Calculated properties

## BaAcSiO3N (P21/c)
r2SCAN results
bulk modulus B_0: 104 GPa